First-principles data

compound  system  method  result
H₂O adsorbed on InP(100)-(2×2), ending in P dimers with one H each  molecular adsorption, coverage 0.72 nm⁻²  r2SCAN+rVV10  shortest nonbonded distance from adsorbate O to surface In 3.18 Å; largest change in O-H bond length on adsorption 0.005 Å
O2 adsorbed on fluorinated bixbyite In2O3(111), with 3.4 bridging F per nm²  coverage 0.56 per nm², intact  r2SCAN+rVV10  shortest nonbonded distance from adsorbate O to surface In 2.87 Å; largest change in O-O bond length on adsorption 0.002 Å